Calculated properties

We ran PBEsol on a (010) slab of AlIn₄As₃Sb₂ [Cm, no. 8] (film 6.5 angstroms in thickness) and found that its specific surface energy is 0.55 J/m2.

When Hf₃SiO₈ [Immm, no. 71] is calculated with r2SCAN, the electron effective mass m* is 0.88 m₀.

When OsO₂Cl₂ [I4/mmm, no. 139] is calculated with HSE06+D3(BJ), the net magnetic moment μ is 0.15 Bohr magnetons per atom.

We ran SevenNet-0 (machine-learned potential) on Pt₂Ni₃Ru [Amm2, no. 38] and found that its B_0 is 240 GPa.

When a substitutional Hg impurity at the Ga site (HgGa) (next to 3 N and 1 P) in Al₅Ga₃N₄P₄ [Pm, no. 6] (on 1 of 6 sublattice sites) is calculated with LDA (remark: doubtful: it includes the strain energy of another functional's geometry), the ΔE_sub is 1.54 eV.

When the (010) surface of La2MnNiO6 [P21/c] (8.1 Å film) is calculated with HSEsol, the net magnetic moment μ is 0.50 Bohr magnetons per atom.

We ran PET-OMat-S (machine-learned potential) on CoRu₄ [R3̄m, no. 166] and found that its E_f is 0.16 eV atom⁻¹.

When the (100) surface of BaMg2PtAu [I4mm] (8.7 Å film) is calculated with HSEsol, the calculated band-gap energy is 0.00 eV.

We ran OFR2 on RhKCsF₆ [P3m1, no. 156] and found that its largest atomic spin magnetic moment is 0.696 μB.

When the (100) surface of BeZn3Te4 [I-42m] (8.9 Å film) is calculated with r2SCAN, the CBM depth below vacuum is 4.45 eV.

When GaIn₆B₃P₄As₆ [C2, no. 5] is calculated with MACE-MPA-0 (machine-learned potential), the mean atomic volume is 22.6 A^3/atom.

When a (010) slab of Pb₂SrCs₂Se₄ [C2/m, no. 12] (film 8.6 angstroms in thickness) is calculated with r2SCAN, the specific surface energy is 0.37 J/m2.

We ran HSEsol on AlInAs₂ [Amm2, no. 38] and found that its density of electronic states g(E) within roughly 0.4 eV on either side of the Fermi level is 0.287 states/eV per atom.

We ran HSE06 on As substituting for Si (3-fold site) in Hf3Cu4Si4 [C2/m] (1 in 12) and found that its ΔE_sub is 0.34 eV.

We ran SG4 on MoCu₂Te₄ [P4̄2m, no. 111] and found that its calculated band-gap energy is 0.19 eV.

We ran PBEsol on a substitutional Si impurity at the Ge site (SiGe) (site 5 of 5) in Sn₆CGe₅ [P1, no. 1] (on 1 of 10 sublattice sites) and found that its a-axis length is 4.166 angstrom, its lattice constant b is 7.314 angstrom, its c-axis length is 11.11 angstrom, its mean dopant–neighbour distance over the 4 closest atoms is 2.563 angstrom and its change in average atomic volume is -0.535 %.

We ran PBEsol on a (110) slab of GaNiFe₂ inverse Heusler alloy (film 8.0 angstroms in thickness) and found that its calculated band-gap energy is 0.00 eV.

We ran EAM (force field) on Ag2CuAl2 [Imm2] (remark: doubtful: it relaxed to a cell whose proportions differ from the given one's by over 8%) and found that its mean atomic volume is 15.9 A^3/atom.

When a (112̄0) slab of ZnHgSSe [R3m, no. 160] (film 8.1 angstroms in thickness) is calculated with PET-OMAD-S (machine-learned potential), the specific surface energy is 0.19 J/m2.

When a neutral Cu-on-Ru antisite in RuCu3Al4 [P4/mmm] (32-atom cell) is calculated with vdW-DF-cx, the density of electronic states g(E) within roughly 0.4 eV on either side of the Fermi level is 0.291 states/eV per atom.

We ran HSE06 on a substitutional B impurity at the C site (BC) in ZnBaCO₃F₂ [P6₃/m, no. 176] (16.7% B-doped) and found that its calculated largest gap near E_F is 5.472 eV, its calculated gap between the highest occupied and lowest unoccupied levels is 1.484 eV, its net spin magnetisation per cell is 1 μB and its largest atomic spin magnetic moment is 0.232 μB.

We ran PBEsol on a (100) slab of D022 niobium trialuminide (film 5.7 angstroms in thickness) and found that its density of electronic states g(E) within roughly 0.2 eV on either side of the Fermi level is 0.703 states/eV per atom.

When Au5Ga2Ge2 [C2/m] is calculated with PET-OMAD-S (machine-learned potential), the mean atomic volume is 19.3 A^3/atom.

We ran LDA on Cu₂CaO₃ [Pmmn, no. 59] and found that its density of electronic states g(E) within roughly 0.4 eV on either side of the Fermi level is 0.287 states/eV per atom.